## FrCs4HBr4 (space group I4/m)
DFT-HSE06 results
remark: without LO-TO splitting
ω_max(Γ): 375 cm-1

## Fr2AsOCl4F (space group I4mm), -0.8% uniaxial strain along [001]
DFT-r2SCAN results
atomic volume: 29.5 Å^3/atom

## monoclinic Sn2HfGeN4 (space group Cm), +2% uniaxial strain along [010]
PET-MAD-S 1.6+D3(BJ) (machine-learned potential) results
E_strain: 3.439 meV per atom
uniaxial stress (tension positive): 3.612 GPa

## monoclinic Cd3Zn3S2Te4 (space group Cm)
DFT-PBEsol results
compression modulus: 50 GPa